TiNbSi4 (Amm2), Ge substituting for Si (site 4 of 4), 25% Ge | r2SCAN | electronic DOS in a window of about ±0.4 eV centered on the Fermi energy: 0.396 states/eV per atom